Calculated properties

Formula, Method, Remark, log10 kf(200 °C) in s⁻¹, log10 kf(300 °C) in s⁻¹, log10 kf(400 °C) in s⁻¹, log10 of the reverse reaction rate per site in s⁻¹ at unit coverages and 300 °C
CHNC(ads) → CH(ads) + CN(ads) on mixed-terminated (Co/Si) CoSi₂(110), harmonic transition-state theory on r2SCAN+rVV10//rev-vdW-DF2, the same calculation in rev-vdW-DF2 missed its lab check on barriers, 0.7, 3.0, 4.6, -0.3